Calculated properties

## the aqueous oxidation of the Si-Ge bond of SiH2(OH)-GeH3 (a cluster model of SiGe) by H2O2 with HCl, 3 further explicit waters, etchant at 1 mol/L, its parts already together, multistep oxidation
r2SCAN-D4/SMD//B3LYP-D4 results
remark: this method missed its lab check; ωB97M-V's barriers for Ge and SiGe are far above those from measured etch rates
Gibbs energy of activation at 25 °C taken as the largest increase from the reactants or any preceding minimum: 47.2 kJ/mol
lg(k/s⁻¹) per bond from Eyring theory at 25 °C and c(preassociated etchant) = 1 mol/L: 4.5

## Si-O bond breaking by H3PO4(aq) in SiO2 modeled as a Si(OSiH3)F2-OSiH3 cluster, 1 further explicit water, etchant at 1 mol/L, associative path
LC-ωPBE-D3(BJ)/SMD//B3LYP-D4 results
remark: this method missed its lab check
Gibbs energy of activation at 25 °C taken as the largest increase from the reactants or any preceding minimum: 49.1 kJ/mol
log10 of the Eyring rate constant per bond (s⁻¹) at 25 °C and 1 M etchant: 4.2